Simulation summary

crystal & space group & system & functional & result \\
\hline
Cd2Zn2TeSe3 & Fmm2 & - & MACE-MPA-0+D3(BJ) (machine-learned potential) & average volume per atom 27 Å³/atom \\
fluorite-type SrCl$_{2}$ & - & Lu$_{Sr}$ defect, 1/16 substitution & PBE & largest local magnetic moment (spin contribution) 0.629 μB \\
BaPtSi3 & I4mm & Rb substituting for Ba, 1 in 5 & r2SCAN & unit cell dimension a 4.413 Å; c-axis lattice parameter 10.10 Å; average distance from the dopant site to its 17 nearest neighbors 3.373 Å; lattice volume change on a per-atom basis -0.282 % \\
ThCoGa$_{4}$ & No. 63 & (110) face, thickness t = 11.9 Å & r2SCAN & workfunction 3.7 eV \\